First-principles data

compound & functional & remark & result \\
\hline
Nb$_3$Ga on a 3C-SiC(001) substrate & r2SCAN with HSE06 band edges & this method failed its lab check & n-type Schottky barrier height 0.60 eV; p-type Schottky barrier height 1.63 eV \\
CoSn(0001) [P6/mmm] deposited on HgCdTe$_2$(100) [P$\bar{4}$m2] [zincblende (110)] & r2SCAN+rVV10 & this method failed a lab check: work of separation & ideal work of separation 1.72 J/m² \\